formula & symmetry & case & theory & result \\
\hline
Zr4InC2 & Cmcm & - & r²SCAN & intraband plasma energy at the r2SCAN level 3.36 eV; r2SCAN resistivity of a square wire of width 8 nm at 300 K 35.1 μΩ-cm; r2SCAN electron-phonon resistivity at 77 K in the Ziman approximation 4.85 μΩ-cm; Drude relaxation time at 300 K (r2SCAN) 10.8 fs; phonon-limited temperature coefficient of resistivity α (r2SCAN, 300 K) 0.404 % per K; ratio of the largest to the smallest principal resistivity calculated with r2SCAN 2.22 \\
Na$_3$Pt$_7$B$_2$ & R$\bar{3}$m & - & r²SCAN & intraband plasma energy at the r2SCAN level 4.85 eV; r2SCAN resistivity of a square wire of width 8 nm at 300 K 26.0 μΩ-cm; r2SCAN electron-phonon resistivity at 77 K in the Ziman approximation 3.95 μΩ-cm; electron mean free time in the Drude model at 300 K 10.1 fs; phonon-limited temperature coefficient of resistivity α (r2SCAN, 300 K) 0.360 % per K; ratio of the largest to the smallest principal resistivity calculated with r2SCAN 1.39 \\
Zr$_5$Si$_2$As$_2$ & Cmce & - & r²SCAN & intraband plasma energy at the r2SCAN level 2.14 eV; r2SCAN resistivity of a square wire of width 8 nm at 300 K 74.2 μΩ-cm; r2SCAN electron-phonon resistivity at 77 K in the Ziman approximation 7.70 μΩ-cm; Drude relaxation time at 300 K (r2SCAN) 19.7 fs; phonon-limited TCR at 300 K 0.372 % per K; ratio of the largest to the smallest principal resistivity calculated with r2SCAN 1.80 \\
Ba6CuAg & P-31c & - & r²SCAN & intraband plasma energy at the r2SCAN level 1.63 eV; r2SCAN resistivity of a square wire of width 8 nm at 300 K 145.5 μΩ-cm; r2SCAN electron-phonon resistivity at 77 K in the Ziman approximation 40.04 μΩ-cm; electron mean free time in the Drude model at 300 K 11.1 fs; phonon-limited temperature coefficient of resistivity α (r2SCAN, 300 K) 0.336 % per K; ratio of the largest to the smallest principal resistivity calculated with r2SCAN 1.90 \\
BaLa$_3$Se$_4$ & P6$_3$/mmc & - & r²SCAN & intraband plasma energy at the r2SCAN level 3.49 eV; r2SCAN resistivity of a square wire of width 8 nm at 300 K 54.7 μΩ-cm; phonon-limited electrical resistivity at 77 K from the Ziman formula 8.36 μΩ-cm; Drude relaxation time at 300 K (r2SCAN) 9.6 fs; phonon-limited temperature coefficient of resistivity α (r2SCAN, 300 K) 0.346 % per K; ratio of the largest to the smallest principal resistivity calculated with r2SCAN 1.66 \\
TiTa$_6$Nb$_2$ & P$\bar{3}$m1 & - & the bands' velocities (r2SCAN, with PBEsol's spin-orbit correction) & intraband plasma energy at the r2SCAN level 4.48 eV \\
Dy$_4$S$_3$ & R$\bar{3}$m & - & r²SCAN & intraband plasma energy at the r2SCAN level 2.63 eV; r2SCAN resistivity of a square wire of width 8 nm at 300 K 71.6 μΩ-cm; r2SCAN electron-phonon resistivity at 77 K in the Ziman approximation 9.73 μΩ-cm; electron mean free time in the Drude model at 300 K 13.7 fs; phonon-limited temperature coefficient of resistivity α (r2SCAN, 300 K) 0.355 % per K; ratio of the largest to the smallest principal resistivity calculated with r2SCAN 2.21 \\
Dy$_4$Bi$_3$Te & I4/mmm & - & r²SCAN & intraband plasma energy at the r2SCAN level 3.40 eV; r2SCAN resistivity of a square wire of width 8 nm at 300 K 45.0 μΩ-cm; r2SCAN electron-phonon resistivity at 77 K in the Ziman approximation 5.13 μΩ-cm; Drude relaxation time at 300 K (r2SCAN) 16.8 fs; phonon-limited temperature coefficient of resistivity α (r2SCAN, 300 K) 0.345 % per K; ratio of the largest to the smallest principal resistivity calculated with r2SCAN 1.01 \\
NbIrSi & Pnma & - & the bands' velocities (r2SCAN, with PBEsol's spin-orbit correction) & intraband plasma energy at the r2SCAN level 1.70 eV \\
PtGe$_2$ & Pnnm & - & the bands' velocities (r2SCAN, with PBEsol's spin-orbit correction) & intraband plasma energy at the r2SCAN level 3.95 eV \\
InZr$_4$Te$_8$ & P$\bar{3}$m1 & spin-orbit: if heavy & the bands' velocities (r2SCAN, with PBEsol's spin-orbit correction) & intraband plasma energy at the r2SCAN level 1.90 eV \\
Th$_3$Cd$_2$C & Cmmm & - & r²SCAN & intraband plasma energy at the r2SCAN level 3.61 eV; r2SCAN resistivity of a square wire of width 8 nm at 300 K 47.2 μΩ-cm; r2SCAN electron-phonon resistivity at 77 K in the Ziman approximation 11.49 μΩ-cm; Drude relaxation time at 300 K (r2SCAN) 7.0 fs; phonon-limited TCR at 300 K 0.350 % per K; ratio of the largest to the smallest principal resistivity calculated with r2SCAN 1.97 \\
Ca$_2$Ni$_3$Si$_5$ & Ibam & - & r²SCAN & intraband plasma energy at the r2SCAN level 3.76 eV; r2SCAN resistivity of a square wire of width 8 nm at 300 K 44.8 μΩ-cm; r2SCAN electron-phonon resistivity at 77 K in the Ziman approximation 4.11 μΩ-cm; electron mean free time in the Drude model at 300 K 10.9 fs; phonon-limited temperature coefficient of resistivity α (r2SCAN, 300 K) 0.386 % per K; ratio of the largest to the smallest principal resistivity calculated with r2SCAN 1.58 \\
HfZr2N & Cmc21 & - & the bands' velocities (r2SCAN, with PBEsol's spin-orbit correction) & intraband plasma energy at the r2SCAN level 2.46 eV \\
Ta$_2$V$_3$Si & P6$_3$/mmc & - & the bands' velocities (r2SCAN, with PBEsol's spin-orbit correction) & intraband plasma energy at the r2SCAN level 3.23 eV \\
ReAl & P4/nmm & - & the bands' velocities (r2SCAN, with PBEsol's spin-orbit correction) & intraband plasma energy at the r2SCAN level 1.94 eV \\